{"formula": "MnPt7", "sg": "I4/mmm", "xc": "mBEEF", "remark": "doubtful: it includes the strain energy of another functional's geometry", "enthalpy of formation [eV atom⁻¹]": -0.3}
{"formula": "Hg5S4Te", "sg": "I-4, no. 82", "xc": "DFT (r2SCAN)", "enthalpy of formation [eV atom⁻¹]": -0.2}
{"formula": "Zr-Rh-Cu compound Zr3Rh2Cu", "sg": "P4/mmm, no. 123", "xc": "DFT-PBEsol", "average DOS within approximately ±0.2 eV of the Fermi level [states/eV per atom]": 0.795}
{"formula": "Y3Se2 (yttrium selenide)", "sg": "R-3m, no. 166", "case": "with the lattice vectors of In3Se2", "xc": "DFT (r2SCAN)", "calculated band gap [eV]": 0.0}